Calculated properties

r2SCAN+rVV10 run on a free-standing (001) film of 6 cation layers cut from monoclinic (P21/c) HfO2, 2×1 cell, bare, doped with 2 La for Hf and 1 O vacancy per 53 Å² cell, dopants in the middle layers (remark: not checked against measurements; the doped film is only metastable) finished: reaction energy for La doping that consumes hexagonal La2O3 and yields monoclinic HfO2 = 1.039 eV per La, size of the change in the vacuum-level discontinuity caused by doping = 0.61 eV